First-principles data

At the LDA on r2SCAN+rVV10 geometries level, an M-phase (P21/c) ZrO$_2$ ($\bar{1}$11) film with 6 layers of metal ions and vacuum on both sides (bare, doped with 1 Ti for Zr per 44 Å² cell, dopants in the second cation layer) (remark: not checked against measurements) shows a solution energy relative to rutile TiO$_2$ and monoclinic ZrO$_2$ of 0.411 eV per Ti and a vacuum-level step change ΔΔE_vac (doped minus undoped, dopant side minus opposite side) of 0.03 eV. At the LDA on r2SCAN+rVV10 geometries level, an M-phase (P21/c) HfO$_2$ (001) film with 6 layers of metal ions and vacuum on both sides (2×1 cell, bare, doped with 1 Ti for Hf per 53 Å² cell, dopants in the second cation layer) (remark: not checked against measurements) shows a solution energy relative to rutile TiO$_2$ and monoclinic HfO$_2$ of 0.181 eV per Ti and a vacuum-level step change ΔΔE_vac (doped minus undoped, dopant side minus opposite side) of -0.02 eV. At the PBEsol on r2SCAN+rVV10 geometries level, a slab model of the tetragonal Hf$_{0.5}$Zr$_{0.5}$O$_2$ (101) surface (P42/nmc, free-standing, 6 cation layers) (indexed on a 3.6 × 3.6 × 5.2 Å cell, Hf and Zr in alternate planes, bare, doped with 1 Ti for Hf per 45 Å² cell, dopants in the outermost cation layer) (remark: not checked against measurements; the doped film is only metastable) shows a solution energy relative to rutile TiO$_2$ and monoclinic HfO$_2$ of 0.157 eV per Ti and a vacuum-level step change ΔΔE_vac (doped minus undoped, dopant side minus opposite side) of -0.20 eV.